At the RPBE ΔSCF on r²SCAN+rVV10 geometries level, a surface Ru atom (bonded to H and 9 Ru, and to C of the adsorbate; level with the adsorbate-free surface's top heavy atom) beside intact adsorbed Ru(EtCp)2 on clean (0001) surface of ruthenium (θ = 0.99 nm⁻²) (remark: its lab check passed, but had no case like this; at best metastable, as a reacted form is lower) shows a Ru 3d5/2 BE (vs. EF, one-point calibration to experiment) of 279.72 eV and a Ru 3d5/2 relative binding energy (substrate line set to zero) of -0.28 eV.

At the PBEsol ΔSCF on r²SCAN+rVV10 geometries level, a surface Ru atom (bonded to 6 Al and 4 Ru, and to Cl of the adsorbate; 0.1 Å above the adsorbate-free surface's top heavy atom; one of 2 alike) beside reacted SiH2Cl2 (split into ClSi (on Ru), 2 × H (on Ru) and Cl (on Al and Ru)) on bare RuAl(110) (coverage 1.00 per nm²) (remark: its lab check passed, but had no case like this; its calibration, in a metal, may not carry over; other products may be lower) shows a Ru 3d5/2 BE (vs. EF, one-point calibration to experiment) of 278.70 eV.